Calculations on the reaction Si2Cl6 → Si(SiCl3)Cl2* + Cl* at a full inhibitor layer of butanethiol (bound by BuSH → C4H9S* + ½ H2; 6.1 per nm²) on clean W(110) surface (1.48 nm² supercell, gas pressure 10 Pa) with transition-state theory on r2SCAN+rVV10 (remark: not checked against measurements; from a constrained structure, not a true saddle; the final products' energy is unknown; the inhibitors move aside, over an unknown barrier; with estimated vibrations) yield a common logarithm of the net per-site reaction rate in s⁻¹ at 250 °C, competition from other reactions ignored of -26.7, a common logarithm of the net per-site reaction rate in s⁻¹ at 400 °C, competition from other reactions ignored of -20.9 and a common logarithm of the net per-site reaction rate in s⁻¹ at 550 °C, competition from other reactions ignored of -17.2. With transition-state theory on r2SCAN+rVV10, we obtain for the reaction HfCp2Me2 → C12H15Hf* + H* (by C-H scission; HfCp2Me2 = bis(cyclopentadienyl)dimethylhafnium) on clean Co(0001) surface (0.84 nm² supercell, gas pressure 10 Pa) (remark: this method missed its lab check on sticking probabilities; assumes that the H is carried off; crowded by its periodic images; other bonds change too) a common logarithm of the net per-site reaction rate in s⁻¹ at 150 °C, competition from other reactions ignored of 4.1, a common logarithm of the net per-site reaction rate in s⁻¹ at 250 °C, competition from other reactions ignored of 4.1, a common logarithm of the net per-site reaction rate in s⁻¹ at 350 °C, competition from other reactions ignored of 4.1 and a common logarithm of the net per-site reaction rate in s⁻¹ at 450 °C, competition from other reactions ignored of 4.0.